{"formula": "amorphous InGaZnO_x (In/Ga/Zn molar ratio 1/4/1)", "case": "In atom (with a share of the trapped electrons; neighbours O at 2.03, 2.14 and 2.19 Å; nearest metal Ga at 2.53 Å; 3.4 Å from the defect) at interstitial H (charge -1; as a hydroxyl; nearest metals Ga at 2.5 Å, Ga at 2.7 Å, In at 2.7 Å, In at 2.7 Å and Zn at 2.8 Å)", "xc": "r2SCAN ΔSCF", "remark": "not checked against measurements; a learned potential made the glass; metals trap two of the electrons, and in HSE06 such forms are almost never as stable as charge +1; includes a lasting rearrangement of the glass; without the cell's charged background, about 0.2 eV higher per unit of positive charge", "core-level In 3d binding-energy shift (relative to its element's mean in the defect-free film) [eV]": -0.25}
{"formula": "amorphous InGaZnO_x (In/Ga/Zn molar ratio 10/1/1)", "case": "In atom (neighbours O at 2.10, 2.16, 2.17 and 2.36 Å; H at 1.85 Å; nearest metal Zn at 2.96 Å; 1.85 Å from the defect) at an O vacancy with one H 3.6 Å away (charge -1; as H on metal; the missing O was bonded to 3 In and 1 Zn; the metals nearest to the vacant site are In at 1.7 Å, In at 2.0 Å, In at 2.3 Å, In at 3.5 Å and In at 3.9 Å)", "xc": "r2SCAN ΔSCF", "remark": "not checked against measurements; a learned potential made the glass; it may ionize in a larger cell; metals trap two of the electrons, and in HSE06 such forms are almost never as stable as charge +1; without the cell's charged background, about 0.2 eV higher per unit of positive charge", "core-level In 3d binding-energy shift (relative to its element's mean in the defect-free film) [eV]": 0.18}
{"formula": "amorphous InGaZnO_x (In/Ga/Zn molar ratio 5/1/6)", "case": "In atom (with a share of the trapped electrons; neighbours O at 2.14, 2.20, 2.24 and 2.36 Å; H at 2.03 Å; nearest metal In at 2.89 Å; 1.85 Å from the defect) at an O vacancy with one H 2.6 Å away (charge -1; as H on metal; the missing O was bonded to 2 In and 2 Zn; the metals nearest to the vacant site are In at 1.6 Å, In at 1.9 Å, Zn at 2.6 Å, Zn at 2.7 Å and Zn at 2.9 Å)", "xc": "HSE06 ΔSCF on r2SCAN geometries", "remark": "not checked against measurements; a learned potential made the glass; it may ionize in a larger cell; metals trap two of the electrons, and in HSE06 such forms are almost never as stable as charge +1; without the cell's charged background, about 0.2 eV higher per unit of positive charge", "core-level In 3d binding-energy shift (relative to its element's mean in the defect-free film) [eV]": -0.36}
{"formula": "amorphous In-Ga oxide (In:Ga = 2:1)", "case": "In atom (neighbours O at 2.10, 2.14, 2.16, 2.16, 2.18 and 2.24 Å; nearest metal Ga at 3.07 Å), defect-free, quenched sample 3", "xc": "r2SCAN ΔSCF", "remark": "not checked against measurements; a learned potential made the glass", "core-level In 3d binding-energy shift (relative to its element's mean in the defect-free film) [eV]": -0.36}
{"formula": "amorphous In-Zn oxide (In:Zn = 1:2)", "case": "In atom (with a share of the trapped electrons; neighbours O at 2.16, 2.21, 2.24 and 2.25 Å; nearest metal Zn at 2.88 Å; 3.12 Å from the defect) at interstitial H (charge -1; as a hydroxyl; nearest metals Zn at 2.4 Å, Zn at 2.4 Å, In at 2.6 Å, In at 2.7 Å and Zn at 2.7 Å)", "xc": "r2SCAN ΔSCF", "remark": "not checked against measurements; a learned potential made the glass; it may ionize in a larger cell; metals trap two of the electrons, and in HSE06 such forms are almost never as stable as charge +1; includes a lasting rearrangement of the glass; without the cell's charged background, about 0.2 eV higher per unit of positive charge", "core-level In 3d binding-energy shift (relative to its element's mean in the defect-free film) [eV]": -0.79}
{"formula": "amorphous HfO2 on amorphous InGa3Zn2O8", "case": "In atom (bonded to 6 O at 2.01 to 2.42 Å; 2.7 Å from the defect's centre; 2.6 Å into the amorphous InGa3Zn2O8 from the interface) at an O vacancy with added N (charge +5; 0.3 Å into the amorphous InGa3Zn2O8 from the interface) in a stack", "xc": "HSE06 ΔSCF", "remark": "atoms' shifts narrowly missed their lab check; one small model of the interface; includes a wider rearrangement of the stack; atoms move off their sites", "core-level In 3d binding-energy shift (relative to the same atom without the defect) [eV]": 0.98}
{"formula": "amorphous InGaZnO_x (In/Ga/Zn molar ratio 2/3/1)", "case": "In atom (neighbours O at 2.13, 2.14, 2.15, 2.19, 2.25 and 2.41 Å; nearest metal Ga at 3.15 Å; 2.79 Å from the defect) at interstitial H (charge +1; as a hydroxyl; nearest metals Ga at 2.5 Å, In at 2.6 Å, Zn at 2.7 Å, In at 2.8 Å and Ga at 2.8 Å)", "xc": "HSE06 ΔSCF on r2SCAN geometries", "remark": "not checked against measurements; a learned potential made the glass; without the cell's charged background, about 0.2 eV higher per unit of positive charge", "core-level In 3d binding-energy shift (relative to its element's mean in the defect-free film) [eV]": 0.18}
{"formula": "amorphous InGaZnO_x (In/Ga/Zn molar ratio 4/1/1)", "case": "In atom (neighbours O at 2.07, 2.08, 2.13, 2.14 and 2.25 Å; nearest metal Ga at 3.16 Å), defect-free, quenched sample 6", "xc": "HSE06 ΔSCF on r2SCAN geometries", "remark": "not checked against measurements; a learned potential made the glass", "core-level In 3d binding-energy shift (relative to its element's mean in the defect-free film) [eV]": 0.07}
{"formula": "CuAu-I ordered InGaAs2", "case": "missing As atom complexed with Be substituting for Ga, In and Ga in alternate (001) planes (the real alloy is mostly random), charge 0, atom: In with 3 As at 2.68 to 2.75 Å and 1 In at 3.02 Å, 2.1 Å from the defect", "xc": "r2SCAN ΔSCF", "remark": "such values missed their lab check, which had only other elements; one k-point can split like atoms by about 0.3 eV", "core-level In 3d binding-energy shift (relative to the perfect crystal) [eV]": -0.06, "initial-state part of the In 3d shift (relative to the perfect crystal) [eV]": 0.04, "final-state (screening) part of the In 3d shift (relative to the perfect crystal) [eV]": -0.10}